compound & case & theory & smallest Ti-Ti separation within the cluster [angstrom] & minimum distance to surface O atoms [angstrom] & net atomic charge summed over the cluster, Bader method [e] & Hirshfeld net spin population N↑ − N↓ of the cluster [μ_B] & E_adh (vs. isolated cluster at its as-adsorbed geometry, positive if bound) [eV] \\
\hline
a 4-atom Ti cluster on bare monoclinic HfO2(-111) & lowest heaped or upright form & r2SCAN+rVV10 & 2.40 & 2.00 & 1.39 & 2.1 & 7.89 \\